First-principles data

In substituting for Ge (8-fold site) in Sr5Ge3 (I4/mcm) (1 in 12) was studied in PBEsol (remark: doubtful: it relaxed to a cell whose proportions differ from the given one's by over 8%), where its DOS near E_F (about ±0.4 eV) equals 0.620 states/eV per atom.

Within r2SCAN, a neutral strontium vacancy defect (Vac_Sr) in SrZnBiH (P3m1, trigonal) (36-atom cell, from the pure elements) (remark: doubtful) is found to have a defect formation energy of 4.24 eV.

Within PBEsol, TiRuCoGe (F-43m, cubic) is found to have a C12 of 200.9 GPa, a C44 of 101.1 GPa, a maximum site-projected spin moment of 0.822 Bohr magnetons, a Poisson's ratio (Hill) of 0.363, a v_L (polycrystal) of 5.931 km s⁻¹ and a transverse wave speed c_T in a polycrystalline solid of 2.751 km s⁻¹.

Within optB88-vdW, a tungsten-on-tantalum substitution (W_Ta) in Ti3Ta2NbRu6 (P-3m1, trigonal) (1 in 8) (remark: doubtful: it includes the strain energy of another functional's geometry) is found to have a substitution energy E_sub of 1.43 eV.

Within optB88-vdW, Cu substituting for Ni in VNi2Al (Fm-3m) (1 in 16) is found to have a DOS near E_F (about ±0.4 eV) of 1.018 states/eV per atom.

A sodium-on-molybdenum substitution (Na_Mo) in vanadyl molybdate (P4/n, tetragonal) (1 in 4) was studied in r2SCAN, where its DOS near E_F (about ±0.4 eV) equals 0.217 states/eV per atom, its spin polarization ratio near the Fermi energy equals -54.99 %, its total magnetization of the cell equals 1.001 Bohr magnetons and its maximum site-projected spin moment equals 0.128 Bohr magnetons.

A gold-on-copper substitution (Au_Cu) in K2NaCuF6 elpasolite (1 in 4) was studied in GAM, where its total magnetization of the cell equals 4 Bohr magnetons and its maximum site-projected spin moment equals 0.977 Bohr magnetons.

Within r2SCAN, MgCdZn2Si2O8 (Pm, monoclinic) is found to have a ΔE_f of -2.26 eV/atom.

Within PBEsol, a (010)-oriented TaCo surface (Cmcm, orthorhombic) (8.3 Å film) is found to have a DOS near E_F (about ±0.2 eV) of 1.188 states/eV per atom.

MgSc2Ir (P4/mmm, tetragonal) was studied in PET-OMAD-S (machine-learned potential) (remark: doubtful: it relaxed to a cell whose proportions differ from the given one's by over 8%; without LO-TO splitting), where its highest Γ-point phonon frequency equals 250 cm-1.

Ag5PO4Se (P4/nmm, tetragonal) was studied in HISS, where its computed maximum gap around the Fermi energy equals 1.851 eV and its computed HOMO-LUMO energy gap ΔE_HL equals 1.851 eV.

Within rev-vdW-DF2, MnFe5Ni6 (P4/mmm, tetragonal) is found to have a DOS near E_F (about ±0.4 eV) of 0.983 states/eV per atom, a spin polarization ratio near the Fermi energy of -5.99 % and a maximum site-projected spin moment of 2.477 Bohr magnetons.